DFT results

Measurements on TaGeSi (P6222) find a resistivity of 60 μΩ cm (298 K). Within GGA-PBEsol, TaGeSi [F222] is found to have a room-temperature resistivity of 31.7 micro-ohm cm.
Within r2SCAN meta-GGA, tetragonal GeP [I4mm] is found to have a room-temperature resistivity of 6.4 micro-ohm cm.
Zr6CuGa [Pm-3] was studied in GGA-PBEsol, where its room-temperature resistivity equals 52.2 micro-ohm cm.
Within r2SCAN meta-GGA, Zr4GeSi [I422] is found to have a room-temperature resistivity of 21.5 micro-ohm cm.
Within GGA-PBEsol, NbMoRuPt [Pmmm] is found to have a room-temperature resistivity of 10.5 micro-ohm cm.
Within r2SCAN meta-GGA, ScZrZn2 [Fm-3m] is found to have a room-temperature resistivity of 48.3 micro-ohm cm.
Mg3AgAl3Ge2 [P-62m] was studied in GGA-PBEsol, where its room-temperature resistivity equals 19.2 micro-ohm cm.
HfCo2Si2 [I4/mmm] was studied in GGA-PBEsol, where its room-temperature resistivity equals 12.5 micro-ohm cm.
Within GGA-PBEsol, MgTiZnGa [Pmmm] is found to have a room-temperature resistivity of 13.8 micro-ohm cm.
Ti3InAl2 [P4/mmm] was studied in r2SCAN meta-GGA, where its room-temperature resistivity equals 17.1 micro-ohm cm.
NbTiN [P31m] (on the lattice of NbVN) was studied in r2SCAN meta-GGA (remark: doubtful), where its room-temperature resistivity equals 52.7 micro-ohm cm.
Pt3Rh [Cmmm] was studied in r2SCAN meta-GGA, where its room-temperature resistivity equals 12.1 micro-ohm cm.